Simulation summary

[r2SCAN+U] K3NaNi4Si4O14 in P312, neutral O vacancy: change of the net moment by a vacancy = 0.00 μB